According to MS0, antimony incorporated on the mercury sublattice in AgHg2TlS4 [I-42m, no. 121] (1-in-8 replacement) (remark: doubtful: it includes the strain energy of another functional's geometry) has a substitution energy of 1.11 eV.
At the SCAN+rVV10 level, Pt2Cu(001) [I4/mmm, no. 139] (5.6 Å slab) shows a density of states within about 0.2 eV of the Fermi level of 1.768 states/eV per atom.
At the HISS+SOC level, a film, in (001) orientation, of ZrS2 (thickness of about 13 Å, with substitution of the outermost S by O) shows an ionization potential of 6.14 eV.
According to v2-sregTM, HfRhPdSn(110) [F-43m, no. 216] (9.2 Å slab) has a density of states within about 0.2 eV of the Fermi level of 0.658 states/eV per atom.
At the PBEsol+SOC level, arsenic incorporated on the tellurium sublattice in ordered AgInS1.5Te0.5 [C2, no. 5] (20% As doping) (remark: doubtful: the moment doesn't fit the electron count, so bands are partly filled on this k-mesh) shows a net spin moment of the cell of 0.753 μB, a largest spin moment on one atom of 0.175 μB and a largest orbital moment on one atom, in size of 0.008 μB.
According to DFT (PBEsol), B2NP(11-20) [R3m, no. 160] (7.3 Å slab) has a surface energy of 0.56 J/m2.
At the DFT (LDA) level, a neutral S interstitial in Hf2ZrS4Se2 [P3m1] (36-atom cell, from the pure elements) (remark: doubtful: it includes the strain energy of another functional's geometry) shows a formation energy of 0.23 eV.
At the PBEsol+D3 level, the (10-10) surface of InAl2P2As [P63mc] (6.9 Å film) (remark: doubtful: it includes the strain energy of another functional's geometry) shows a surface energy of 0.78 J/m2.
At the DFT (PBEsol) level, a neutral vacant gallium site (site 4 of 4) in AuGa5Te8 [C2, no. 5] (supercell size: 56 atoms) shows a calculated gap between filled and empty levels of 0.000 eV.
According to PET-OMAD-S (machine-learned potential), LaGaAl3 [I4mm] has a lowest optical phonon at the zone centre (negative if imaginary) of 83.96 cm⁻¹.
At the rVV10 level, a neutral vacant platinum site (site 3 of 4) in HfPt9Sn2 [P4/mmm, no. 123] (supercell size: 24 atoms) (remark: doubtful: the average over energy may be far from the value at the Fermi level itself, and can even change the other way) shows a density of states within about 0.4 eV of the Fermi level of 0.357 states/eV per atom.
At the PET-MAD-S 1.6 (machine-learned potential) level, lithium incorporated on the copper sublattice in Pt2CuAl [Pmmm, no. 47] (1-in-8 replacement) shows a substitution energy of -0.85 eV.